First-principles data

Task: estimate the HSE06 result for a (101̄0) slab of LaAg₃In₂ (P6₃/mmc) (8.3 Å film).
Answer: computed E_g 0.00 eV

Q: What does HSEsol give for a (010)-oriented film of Ag₂AlF₅ (about 14 Å thick (on the ordered crystal's own axes), with H for the outermost F)?
A: The computed E_g is 2.41 eV.

Task: estimate the HSE06 result for ZnIn₂SnN₄ (Pmm2).
Answer: computed E_g 0.29 eV

Q: What does PBEsol+DMFT give for CoNiCu (P4/nmm)?
A: The computed E_g is 0.00 eV.

Task: estimate the PBEsol result for ScZrFeSi2 (C2/m).
Answer: computed E_g 0.00 eV

Task: estimate the PBEsol result for K2AgBr5 (I4mm).
Answer: computed E_g 0.27 eV

Task: estimate the r2SCAN+D3(BJ) result for InSb₂Se (R3m).
Answer: computed E_g 0.00 eV

Task: estimate the HSE06 result for Y₆Sb₅Se (C2/m).
Answer: computed E_g 0.00 eV